DFT results

Crystal	Symmetry	Functional	Longitudinal speed of sound in a polycrystal [km/s]	Transverse speed of sound in a polycrystal [km/s]	Elastic Debye temperature [K]
FeIr$_{3}$Zn$_{2}$	Cmmm	r²SCAN	4.937	2.593	362.7